Computed values

## F_O in a-InGaZnO4 (cooling rate 3 K/ps), O site with Zn–O = 1.97 Å and In–O = 2.10, 2.27, 2.45 Å before defect formation
DD-PBE0 results
remark: a learned potential made the glass; not checked against measurements; one site in one model; includes a lasting rearrangement of the glass
trap depth E_c − E_t (+/-): -0.11 eV

## slab model of the tetragonal Hf0.5Zr0.5O2 (100) surface (P42/nmc, free-standing, 8 cation layers), 1 H2O adsorbed on each side of the slab per 37 Å² cell, Hf and Zr on alternating planes, indexed to a 3.6 × 3.6 × 5.2 Å bulk cell
LDA on r2SCAN+rVV10 geometries results
remark: not checked against measurements; it may have no barrier to the lower form; sensitive to the arrangement of H; only metastable
magnitude of the vacuum-level offset between the two faces: 0.97 eV

## a 4-atom Mo cluster on θ-TaN(0001), with a full layer of NH in the places of the next N, unreacted with the surface
RPBE results
remark: the same calculation in r2SCAN+rVV10 missed its lab check; rests on an intact structure that is metastable against reacting with the surface; an idealized termination
energy of the heaped or upright form less the flat-lying form: -2.83 eV

## HfO2(-111) (monoclinic, hydroxylated, 2.3 terminal OH nm⁻² + 2.3 bridging OH nm⁻²), surface Hf atom (bonded to 6 O, and to O of the adsorbate; 2.0 Å below the adsorbate-free surface's top heavy atom) beside the adsorbed product of the step O-HfI3* + H2O → O-HfI2(OH)* + HI (earlier: HfI4 binds at O-H and loses I as HI), coverage 0.76 × 10¹⁴ cm⁻²
HSE06 ΔSCF on r2SCAN+rVV10 geometries results
remark: its lab check passed, but had no case like this; its calibration, in a metal, may not carry over; the product may have lower forms; less sure for a transition metal in a compound
Hf 4f7/2 binding energy (referenced to the vacuum level of the adsorbate-free surface, calibrated to one measured line): 21.41 eV

## OH-terminated amorphous Al2O3 (7.2 OH nm⁻²), reaction [C5HF6O2]* + Mo(CO)6 → [C5HF6O2]Mo(CO)5* + CO at a full inhibitor layer of hexafluoroacetylacetone (enol) (bound by Hhfac + OH* → C5HO2F6* + H2O; 2.7 per nm²), less one molecule per cell,, in-plane cell area 1.11 nm²
r2SCAN+rVV10 results
remark: one patch of a glass that a learned potential made; the slab has a lower form
reacting Mo-O distance at the transition state: 3.07 angstrom
reacting Mo-C distance at the transition state: 3.50 angstrom

## Ir/F/Ir sandwich with fcc (111) leads and an F coverage of 6.9 atoms/nm², lower layer first, close-packed directions parallel, aligned electrodes
r²SCAN results
remark: an idealized interface; a lower structure may exist
net Bader charge per unit area of the F: -4.3 e/nm²

## clean (0001) surface of ruthenium, surface Ru atom (bonded to 9 Ru, and to Cl and Sn of the adsorbate; level with the adsorbate-free surface's top heavy atom) beside reacted SnCl4 (split into Sn (on Ru) and 4 × Cl (on Ru)), coverage 0.99 × 10¹⁴ cm⁻²
PBEsol ΔSCF on r2SCAN+rVV10 geometries results
remark: its lab check passed, but had no case like this; other products may be lower
Ru 3d5/2 XPS peak position on a Fermi-referenced binding-energy scale calibrated with one measured line: 279.73 eV
Ru 3d5/2 binding energy shift relative to the substrate peak: -0.26 eV

## charge-compensated Fe-doped tetragonal HfO2 (P42/nmc) with Fe on 12.5% of cation sites and vacancies on 3.12% of O sites, fully relaxed Hf28Fe4O62 supercell, one special quasi-random structure
r²SCAN results
remark: the same calculation in r2SCAN+rVV10 missed its lab check; the tetragonal cell is distorted, and is tetragonal only on average
mean static dielectric constant at fixed strain: 26.5
minimum principal value of the static relative permittivity tensor at fixed strain: 22.5
intermediate principal component of the static permittivity tensor (clamped): 27.5
highest principal static relative permittivity at constant strain: 29.5

## formation of [Zn(CH4N2S)(H2O)5]²⁺ from [Zn(H2O)6]²⁺ and CH4N2S in aqueous solution with release of H2O, ligand, in any protonation state: thiourea
ωB97M-V/SMD//B3LYP-D4 with 12 explicit outer waters results
remark: this method missed its lab check; the method's mean absolute error on like measurements is 1.8 log units; a structure keeps a stray imaginary mode
base-10 logarithm of the binding constant K at 25 °C: -0.8
standard Gibbs energy of reaction (Δ_rG°) at 25 °C: 4.7 kJ/mol

## LaPt2Si2 [P4/nmm], r2SCAN lattice parameters and atomic positions
r2SCAN + spin-orbit coupling results
ballistic conductance per unit area across the (001) plane: 0.232 ×10¹⁵ S/m²
ballistic conductance per unit area across the (100) plane: 0.624 ×10¹⁵ S/m²
ballistic conductance per unit area across the (110) plane: 0.622 ×10¹⁵ S/m²
ballistic conductance per unit area across the (101) plane: 0.581 ×10¹⁵ S/m²
ballistic conductance per unit area across the (111) plane: 0.598 ×10¹⁵ S/m²

## Si-I, substitutional Ti impurity (TiSi), charge state -1, S = 1/2, approximately D_2d symmetry
PBEsol on HSE06 geometries results
remark: sensitive to the k-mesh
total net spin on silicon atoms: 0.58 electrons
total net spin on titanium atoms: 0.42 electrons

## MoO2I2 adsorbed on Si-terminated Mo3Si(110)
rev-vdW-DF2 results
Mo–I bond length in the adsorbate: 2.87 angstrom
Mo–O bond length in the adsorbate: 2.06 angstrom

## slab model of the tetragonal ZrO2 (110) surface (P42/nmc, free-standing, 8 cation layers), Miller indices based on a 3.6 × 3.6 × 5.2 Å unit cell, relaxed in-plane lattice constants, areas taken before relaxation, unpassivated
r2SCAN+rVV10 results
remark: not checked against measurements
average bond distance in metal layer 1 counting inward from the surface (mean of top and bottom): 2.064 angstrom
average bond distance in metal layer 2 counting inward from the surface (mean of top and bottom): 2.142 angstrom
average bond distance in metal layer 3 counting inward from the surface (mean of top and bottom): 2.164 angstrom
average bond distance in metal layer 4 counting inward from the surface (mean of top and bottom): 2.161 angstrom

## amorphous indium gallium zinc oxide with an atomic ratio of In:Ga:Zn = 4:1:1, 102 O atoms, pristine structure from quench run 1
r2SCAN with semicore states results
remark: such values missed their lab check; a learned potential made the glass
average absolute nuclear quadrupole coupling constant C_Q of ¹⁷O across all sites: 3.28 MHz
mean abs(C_Q) of ¹⁷O (44 sites, O–metal CN = 3): 4.52 MHz
mean abs(C_Q) of ¹⁷O (58 sites, O–metal CN = 4): 2.33 MHz

## gaseous CuCp(NH3)
PBE0-D3(BJ) results
shortest centre–ligand Cu–C bond length: 2.176 angstrom
longest copper-carbon distance from centre to ligand: 2.225 angstrom
Cu-L bond length (L bound through N): 1.940 angstrom
IAO charge on the central Cu: 0.75 e
Q_Bader of the central Cu: 0.48 e

## amorphous indium gallium zinc oxide (In:Ga:Zn = 1:3:2 in atomic ratio) with interstitial fluorine, site where it relaxes to a fluoride ion in the -1 charge state, F coordinated to two Zn (2.07, 2.11 Å) and one In (2.16 Å), Fermi level at the CBM, referenced to ½F2
HSE06 (relaxed in HSE06) results
remark: a learned potential made the glass; not checked against measurements; one site in one model
formation energy at charge -1: -3.37 eV

## polar Pca2₁ ZrO2 containing La on 6.25% of cation sites together with compensating O-site vacancies on 1.56% of O sites, film orientation (001), biaxial strain +2%, alloy model: one Zr30La2O63 SQS, domain state: single, tensor axes: 1 = long axis, 3 = P direction from the fluorite reference
r2SCAN+rVV10 results
remark: not checked against measurements
C44: 76 GPa
C55: 56 GPa
C66: 84 GPa

## NiAl(110) (clean surface), reacted trisilylamine (split into H7NSi3 (on Al and Ni) and 2 × H (on Ni)), coverage 1.08 × 10¹⁴ cm⁻²
r2SCAN on r2SCAN+rVV10 geometries results
remark: other products may be lower
adsorbate-modified work function: 4.29 eV

## dissociative electron attachment to gas-phase MoCl2(CO)3 yielding Cl⁻ and MoCl(CO)3
ωB97M-V//ωB97X-D3(BJ) results
remark: not checked against measurements; a ground state's spin is unsure
thermochemical reaction threshold ΔE(0 K): -0.51 eV

## amorphous indium gallium zinc oxide with an atomic ratio of In:Ga:Zn = 5:1:3, In atom (bonded to 6 O at 2.07 to 2.26 Å), pristine structure from quench run 2
r2SCAN with semicore states results
remark: such values missed their lab check, which had only other elements; a learned potential made the glass
¹¹⁵In quadrupolar coupling constant C_Q: -228 MHz

## clean (001) surface of β-Mo2N, surface Mo atom (bonded to 3 N; 0.3 Å below the surface's top heavy atom; one of 8 alike)
PBEsol ΔSCF on r2SCAN+rVV10 geometries results
remark: its lab check passed, but had no case like this; its calibration, in a metal, may not carry over
Mo 3d5/2 XPS peak position on a Fermi-referenced binding-energy scale calibrated with one measured line: 228.18 eV

## (111) face of bare copper, ordered monolayer of the thiol C18H38S (R-SH → RS* + ½ H2, R = octadecyl), 2-molecule cell, 5.21 molecules/nm²
r2SCAN+rVV10 on rev-vdW-DF2 geometries results
remark: not checked against measurements
WF of the uncoated surface: 4.95 eV

## 4H-SiC (P63mc) with Sn on 2.08% of the C sites (1.0×10²¹ cm⁻³), periodic array of neutral dopants, site beside 4 Si (hexagonal), at the undoped r2SCAN lattice, a competing form, moved to the site beside 4 Si (quasi-cubic), site symmetry 3m
r²SCAN results
remark: not checked against measurements
energy relative to the preferred configuration with 3m site symmetry: 0.05 eV
interatomic distance from Sn averaged over its first nearest neighbors (1NN): 2.278 angstrom
shortest Sn nearest-neighbor distance: 2.274 angstrom
largest first-shell Sn–neighbor separation: 2.279 angstrom
magnitude of the Sn off-centring from the lattice site: 0.04 angstrom

## hexagonal La2O3 [P-3m1], diffusion of La-site B via La vacancies, path: the lowest for long-range travel within one plane, charge -3
r²SCAN results
remark: not checked against measurements
E_m: 1.49 eV

## α-quartz SiO2, Hf-F pair (HfSi–FO), defect charge +1, C1 point symmetry
RPBE at r2SCAN's lattice results
remark: further local modes may be missing
F–Si bond length at the defect: 1.596 angstrom

## amorphous indium gallium zinc oxide with an atomic ratio of In:Ga:Zn = 1:4:1, O atom (bonded to 2 Ga and 1 Zn; 3.47 Å from the defect) at an O vacancy holding one H (charge +1; as H on metal; the missing O was bonded to 3 Ga; nearest metals Ga at 1.8 Å, Ga at 2.0 Å, Ga at 2.2 Å, Ga at 3.1 Å and Zn at 3.1 Å)
HSE06 on r2SCAN geometries results
remark: such values missed their lab check; a learned potential made the glass
¹⁷O quadrupolar coupling constant C_Q: 5.47 MHz

## dissociative (e,2e) reaction of gas-phase SiH3SiH leading to neutral Si(SiH3) and the H⁺ ion
B2GP-PLYP-D3(BJ)//ωB97X-D3(BJ) results
remark: not checked against measurements
thermochemical reaction threshold ΔE(0 K): 16.68 eV

## the reaction CH2NCH* → CH2NC* + H* on Ni-terminated δ-Ni2Si(100) (axes b < a < c)
harmonic transition-state theory on optB88-vdW//rev-vdW-DF2 results
remark: the same calculation in rev-vdW-DF2 missed its lab check on barriers
log10 of the forward rate constant in s⁻¹ at 200 °C: 2.7
log10 of the forward rate constant in s⁻¹ at 300 °C: 4.4
log10 of the forward rate constant in s⁻¹ at 400 °C: 5.6
300 °C reverse rate constant per site at unit coverages, log10(k/s⁻¹): 4.9

## gaseous Mo(dmae)2, name: bis(2-dimethylaminoethoxo)molybdenum
ωB97M-V//ωB97X-D3(BJ) results
remark: not checked against measurements; a ground state's spin is unsure
IE_v: 5.42 eV
IP_ad: 4.75 eV

## amorphous Si3N4 with 4.3 NH2 and 4.3 NH per 100 Å² of surface, reaction [C2H3O2]* + Ru(C6H6)(chd) → [C2H3O2]Ru(C6H6)* + chd (Ru(C6H6)(chd) = (benzene)(1,3-cyclohexadiene)ruthenium) at a full inhibitor layer of acetic acid (bound by AcOH + NH2* → C2H3O2* + NH3; 4.3 per nm²), less one molecule per cell,, 1.16 nm² supercell, gas pressure 10 Pa
transition-state theory on HSE06-D3(BJ)//r2SCAN+rVV10 results
remark: not checked against measurements; from a constrained structure, not a true saddle; its edge-sharing tetrahedra may be unusually reactive; one patch of a glass that a learned potential made; the slab has a lower form; the true top may be higher; with estimated vibrations
log₁₀ of the net reaction rate per surface site (s⁻¹) at 150 °C, side reactions ignored: -27.9
log₁₀ of the net reaction rate per surface site (s⁻¹) at 250 °C, side reactions ignored: -22.7
log₁₀ of the net reaction rate per surface site (s⁻¹) at 350 °C, side reactions ignored: -19.1

## CH3NH2* → CH3NH* + H* on Si-terminated TiSi(210) (b < c < a)
harmonic transition-state theory on optB88-vdW//rev-vdW-DF2 results
remark: the same calculation in rev-vdW-DF2 missed its lab check on barriers
log10 of the forward rate constant in s⁻¹ at 200 °C: 2.0
log10 of the forward rate constant in s⁻¹ at 300 °C: 3.9
log10 of the forward rate constant in s⁻¹ at 400 °C: 5.3
300 °C reverse rate constant per site at unit coverages, log10(k/s⁻¹): 5.7
log10 of the reactive sticking probability at 300 °C: -1.0

## a shorted capacitor of tetragonal (P4mm) PbTiO3 (001) between SrO-ended SrNbO3(001) electrodes, 17 cation planes thick, ending in TiO2, cubic perovskite SrNbO3 strained to fit the film, abrupt single-domain model, at the interface that the polarization points toward
r2SCAN+rVV10 results
remark: not checked against measurements
d(outermost film cations–first electrode plane): 1.93 angstrom
buckling of the first electrode layer: 0.16 angstrom
areal Bader charge density of the nearer half of the electrode: 2.17 e/nm²
average net charge on the film's outermost oxygen atoms from Bader analysis: -1.31 e
height of the film's outermost O atom relative to its last cation plane: 0.04 angstrom